Simulation summary

Cd4ZnTe5 [R3m] | r2SCAN+rVV10 | elastic constant C$_{11}$ 66.2 GPa | elastic constant C$_{12}$ 32.7 GPa | elastic constant C$_{13}$ 30.0 GPa | elastic constant C$_{33}$ 74.7 GPa | elastic constant C$_{44}$ 12.8 GPa | elastic constant C$_{14}$ -5.5 GPa
ZrCu4Al8 [I4/mmm] | DFT-r2SCAN | CIELAB lightness L* 82 | a* coordinate in CIELAB color space -1 | CIE 1976 b* coordinate 1 | CIELAB chroma C* 2
TbTmH$_{2}$Br$_{4}$ [P-6m2] | r2SCAN+rVV10 | E$_{f}$ -1.8 eV/atom
Y2Cu7Al12 [P-3] | DFT-r2SCAN | nearest-neighbour Cu–Al distance 2.47 Å | nearest-neighbour Y–Cu distance 3.04 Å
RhAu5Zn6 [Immm] | DFT-r2SCAN | orbital-resolved DOS at E$_{F}$ for Rh 4d (eV⁻¹ per Rh atom) 0.80 | orbital-resolved DOS at E$_{F}$ for Au 5d (eV⁻¹ per Au atom) 0.071 | orbital-resolved DOS at E$_{F}$ for Zn 3d (eV⁻¹ per Zn atom) 0.007
SrMg$_{2}$CrN$_{4}$ [Pmn2$_{1}$] | DFT-r2SCAN | hole effective mass along [001] 1.3 m_e | b-axis hole mass m$_{h}$,b 3.1 m_e | hole mass along the a-axis 3.2 m_e
Ca$_{2}$PtZn$_{3}$Ge$_{4}$ [P-4m2] | DFT-r2SCAN | (ρλ)_max (worst transport axis) 24.3 ×10⁻¹⁶ Ω m²
Pt$_{2}$CrAl [P4/mmm] | DFT-r2SCAN | Pt 5d orbital occupancy per atom 9.0 | normalized first moment of the occupied Pt 5d projected density of states about E$_{F}$ -4.15 eV | Cr 3d orbital occupancy per atom 4.9 | normalized first moment of the occupied Cr 3d projected density of states about E$_{F}$ -2.36 eV | Al 3p orbital occupancy per atom 2.2 | normalized first moment of the occupied Al 3p projected density of states about E$_{F}$ -4.83 eV